Computed values

crystal, space group, functional, superconducting temperature by isotropic Eliashberg theory [K], experimental value
SrCu, P63/mmc, isotropic Eliashberg theory in PBEsol, 0.0, -
SrGaSn, P3m1, isotropic Eliashberg theory in PBEsol, 4.0, -
SrAg2In, Pmma, isotropic Eliashberg theory in PBEsol, 0.1, -
Ru2PdBe2, I4/mmm, isotropic Eliashberg theory in PBEsol, 1.2, -
AuCd-type MoPt, -, isotropic Eliashberg theory in PBEsol, 1.6, -
CaRhSi2, Cmcm, isotropic Eliashberg theory in PBEsol, 4.5, -
BaPtBiAs, Cmcm, isotropic Eliashberg theory in PBEsol, 1.0, -
NaCl-type thorium monoantimonide, -, isotropic Eliashberg theory in PBEsol, 0.0, -
Ni3InSnS2, R-3m, isotropic Eliashberg theory in PBEsol, 0.0, -
Pd2AgH2, P3m1, isotropic Eliashberg theory in PBEsol, 0.1, -
Ti2OsRh, Fm-3m, isotropic Eliashberg theory in PBEsol, 3.6, -
La2Yb, Immm, isotropic Eliashberg theory in PBEsol, 4.7, -
BaAu, Pnma, isotropic Eliashberg theory in PBEsol, 0.0, -
BaYTe2, P63/mmc, isotropic Eliashberg theory in PBEsol, 0.0, -
KLaRu4P4, P4/mmm, isotropic Eliashberg theory in r2SCAN, 0.0, -
Heusler ScAu2In, -, isotropic Eliashberg theory in PBEsol, 1.2, "ScAu2In (CsCl type, Pm-3m): superconducting temperature = 3.02 K"
Cd3In, Pm-3m, isotropic Eliashberg theory in PBEsol, 1.2, -
B20 PtAl, P213, isotropic Eliashberg theory in PBEsol, 0.0, -
LaIr3Ga2, P6/mmm, isotropic Eliashberg theory in PBEsol, 9.3, -
Th2SnPo, R3m, isotropic Eliashberg theory in PBEsol, 0.0, -
SrGa, Cmcm, isotropic Eliashberg theory in PBEsol, 1.0, -
ScMo2B6, R-3m, isotropic Eliashberg theory in r2SCAN, 0.0, -
Ba2MgCd3, R-3m, isotropic Eliashberg theory in PBEsol, 5.7, -
CaPtH3, Pm-3m, isotropic Eliashberg theory in PBEsol, 0.0, -